DFT results

Within r2SCAN meta-GGA, a Ga atom (bonded to 4 O; 2.75 Å from the defect) at interstitial H (charge -1; as a hydroxyl; nearest metals Ga at 2.4 Å, In at 2.6 Å, Ga at 2.7 Å, Zn at 2.8 Å and In at 3.3 Å) in InGaZnO$_{4}$ in the amorphous phase (remark: such values missed their lab check; a learned potential made the glass; it may ionize in a larger cell; metals trap two of the electrons, and in HSE06 such forms are almost never as stable as charge +1) is found to have a ⁷¹Ga quadrupolar coupling constant C_Q of -16.4 MHz and a η$_{Q}$ of 0.46.